Within ωB97X-D3(BJ), the oxidative addition of CH3CH2I to Ir(hfac)(CO) in the gas phase, giving Ir(C2H5)(hfac)I(CO) (hfac: hexafluoroacetylacetonate) is found to have a distance in the product between the formerly bonded C and I atoms of 3.44 Å, a MBO of the broken C–I bond in the product of 0.04, a new Ir–C bond length in the product of 2.06 Å, a Mayer bond order (MBO) of the newly formed Ir–C bond in the product of 0.98, a new Ir–I bond length in the product of 2.57 Å and a Mayer bond order (MBO) of the newly formed Ir–I bond in the product of 0.95.